DFT results

Q: What does DFT-PBEsol give for V2MoPd (P4/mmm, tetragonal) (remark: without LO-TO splitting)?
A: The highest zone-center phonon frequency is 287 cm⁻¹.

Task: estimate the SevenNet-0 (machine-learned potential) result for Rb2NaNbSe4 (I-42m, tetragonal) (remark: without LO-TO splitting).
Answer: highest zone-center phonon frequency 291 cm⁻¹

Q: What does DFT-r2SCAN give for SrMo2Si2C (P4/mmm, tetragonal) (shear strain of +2.4% between the [100] and [001] directions) (remark: without LO-TO splitting)?
A: The highest zone-center phonon frequency is 541 cm⁻¹.

Q: What does DFT-r2SCAN give for Pb2TiNbO6 (P4/mmm, tetragonal) (remark: without LO-TO splitting)?
A: The highest zone-center phonon frequency is 617 cm⁻¹.

Task: estimate the PET-OMat-S (machine-learned potential) result for ordered Cd0.25Hg0.75Te (I-42m, tetragonal) (shear strain of +2.25% between the [001] and [110] directions) (remark: without LO-TO splitting).
Answer: highest zone-center phonon frequency 136 cm⁻¹

Task: estimate the PET-OMat-S (machine-learned potential) result for SbGa3P3As (R3m) (remark: without LO-TO splitting).
Answer: highest zone-center phonon frequency 346 cm⁻¹

Task: estimate the DFT-HSE06 result for Ca2AuBi (Fm-3m) (-2.25% biaxial strain in the (001) plane, other dimensions held) (remark: without LO-TO splitting).
Answer: highest zone-center phonon frequency 187 cm⁻¹

Q: What does PET-MAD-S 1.6 (machine-learned potential) give for Ir4PdAuZn6 (I4/mmm, tetragonal) (-1% [001] uniaxial strain) (remark: without LO-TO splitting)?
A: The highest zone-center phonon frequency is 231 cm⁻¹.

Q: What does HISS give for TiTaAgAl (Pmmm, orthorhombic) (remark: without LO-TO splitting)?
A: The highest zone-center phonon frequency is 310 cm⁻¹.

Q: What does DFT-r2SCAN give for TaCo3 (I4/mmm) (remark: without LO-TO splitting)?
A: The highest zone-center phonon frequency is 260 cm⁻¹.

Q: What does DFT-PBEsol give for MgAg2TiSe4 (I-4, tetragonal) (remark: without LO-TO splitting)?
A: The highest zone-center phonon frequency is 318 cm⁻¹.

Q: What does rev-vdW-DF2 give for TaSe2H (R3m) (remark: without LO-TO splitting)?
A: The highest zone-center phonon frequency is 1274 cm⁻¹.